Calculated properties

## Ge5Sn (space group P3m1), Ga(Sn), 1 in 4
LAK results
remark: doubtful: it includes the strain energy of another functional's geometry
ΔE_sub: -0.3 eV